DFT results

Within DD-PBE0 on HSE06 geometries, iron in an interstitial position (Fe_{i}) in GaN (charge +2, spin 2, about Cs symmetry, nucleus: Ga with 4 N at 1.89 to 2.06 Å and 1 Fe at 2.52 Å, 2.52 Å from the atom with the most spin, mean of 2 alike) (remark: the sign means little, as η is near 1) is found to have a quadrupole coupling eQVzz/h of ⁶⁹Ga of 34.2 MHz.
Co on Ga's site in β-Ga2O3 (C2/m) (charge -1, spin 3/2, on the Ga site with 6 O at a mean 2.00 Å, about Cs symmetry, nucleus: Ga with 4 O at 1.84 Å, 3.26 Å from the atom with the most spin) was studied in DD-PBE0 on HSE06 geometries, where its quadrupole coupling eQVzz/h of ⁶⁹Ga equals -19.8 MHz and its net spin on the atom (in its Voronoi cell) equals 0.001 electrons.